DFT results

Task: estimate the r2SCAN+U result for Mg2NiWO6 (R3).
Answer: Bader partial charge averaged over Mg sites 1.76 e, Bader partial charge averaged over Ni sites 1.37 e, Bader partial charge averaged over W sites 3.20 e and Bader partial charge averaged over O sites -1.35 e

Task: estimate the r2SCAN+rVV10 result for LiCdIn2Cl5 (Cmc21).
Answer: Bader partial charge averaged over Li sites 0.90 e, Bader partial charge averaged over Cd sites 1.21 e, Bader partial charge averaged over In sites 0.80 e and Bader partial charge averaged over Cl sites -0.74 e